Calculated properties

*AlH2I → *AlHI + *H over Mo(110); optB88-vdW//rev-vdW-DF2 (remark: the same calculation in rev-vdW-DF2 missed its lab check); apparent activation barrier, referenced to the gas-phase reactant -3.53 eV
reaction RuCp2* → Ru(cyclo[CCHCHCHCH])(Cp)* + H* on Ru(0001) precovered with 1.9 (Cp) per nm², 1.59 nm² cell; rev-vdW-DF2 (remark: this method missed its lab check on clean surfaces' barriers; any barrier to entering the layer is left out); apparent activation barrier, referenced to the gas-phase reactant -0.57 eV